Crystal & Theory & Remark & Result \\
\hline
Ru₂Si/InGaP₂(110) contact & r2SCAN with HSE06 band edges & this method failed a lab check: a barrier's change between two contacts on one III–V crystal; this method failed a lab check: a barrier's change between two nitrides or other such compounds on Si or Ge & Schottky barrier Φn 0.552 eV; Schottky barrier Φp 1.18 eV \\
SiGe(110) (F-43m) on MgV₂O₆(001) (C2/m) & r2SCAN+rVV10 & - & separation work 0.860 J m⁻²; shortest nearest-neighbour distance across the interface 1.71 angstrom; interfacial dipole 0.357 eV \\
Ag(111) (Fm-3m) on Sr₂Si(100) (Pnma) & r2SCAN+rVV10 & this method failed a lab check: work of separation & separation work 1.06 J m⁻² \\
Mg(0001) (P6₃/mmc) on CaIn₂P₂(10-12) (P6₃/mmc), fit 4 & r2SCAN+rVV10 & this method failed a lab check: work of separation & separation work 1.19 J m⁻² \\
I-42d CdSiAs2(101) on Pbca PdSe2(001) & r2SCAN+rVV10 with HSE06 band edges & - & valence band offset of CdSiAs₂ with respect to PdSe₂ -0.149 eV \\
Sn on amorphous HfO2 & r2SCAN with HSE06 band edges & a learned potential made the glass; doubtful & Schottky barrier Φp 3.67 eV \\
CaMgC₂O₆(10-14) (R-3)/AgI(111)B (F-43m) heterostructure & r2SCAN+rVV10 with HSE06 band edges & - & valence band offset of CaMgC₂O₆ with respect to AgI -2.32 eV; conduction band offset of CaMgC₂O₆ with respect to AgI 2.60 eV \\
SrO₂(001) (I4/mmm) on ScNbO₄(010) (P2/c) & r2SCAN+rVV10 & - & separation work 1.01 J m⁻²; shortest nearest-neighbour distance across the interface 2.38 angstrom; interfacial dipole -0.860 eV \\
HfZrO₄(001) (P2₁) [ferroelectric hafnia (100)] on MgS(100) (Fm-3m) & r2SCAN+rVV10 & - & separation work 1.83 J m⁻²; shortest nearest-neighbour distance across the interface 1.94 angstrom; interfacial dipole 0.806 eV \\
interface of Al₀.₅Ga₀.₅P with AlP, pseudomorphic on AlP(001) & HSE06+SOC & - & conduction band offset of AlP with respect to Al₀.₅Ga₀.₅P -0.278 eV; valence band offset of Al₀.₅Ga₀.₅P with respect to AlP 0.318 eV; calculated band gap Eg of Al₀.₅Ga₀.₅P 2.21 eV; calculated band gap Eg of AlP 2.25 eV \\
Zr(0001) (P6₃/mmc) on La₂O₃(0001) (P-3m1) & r2SCAN+rVV10 & this method failed a lab check: work of separation & separation work 1.65 J m⁻² \\
BaNbO₃(110) (Pm-3m) on NdGa₂(10-11) (P6/mmm) & r2SCAN+rVV10 & - & separation work 1.56 J m⁻²; shortest nearest-neighbour distance across the interface 2.28 angstrom; ΔΦ (BaNbO₃ relative to NdGa₂) -0.960 eV \\
ZrSi(010) (Cmcm) on Sc₄C₃(100) (I-43d) & r2SCAN+rVV10 & - & shortest nearest-neighbour distance across the interface 1.95 angstrom \\
Th(100) (Fm-3m)/BAs(110) (F-43m) contact & r2SCAN+rVV10 with HSE06 band edges & this method failed a lab check: a barrier's change between two metals on one substrate & Schottky barrier Φn 1.34 eV; Schottky barrier Φp 0.418 eV \\
ML ZrS₂ on a NiAl(110) electrode & r2SCAN+rVV10 with HSE06 band edges & this method failed a lab check: a barrier's change between two contacts, against spectra & Schottky barrier Φn 0.366 eV; Schottky barrier Φp 1.62 eV \\
MgAu(111) (Pm-3m)/BaWO₄(001) (I4₁/a) contact & r2SCAN+rVV10 with HSE06 band edges & this method failed a lab check: a barrier's change between two metals on one substrate & Schottky barrier Φn 1.21 eV; Schottky barrier Φp 5.00 eV \\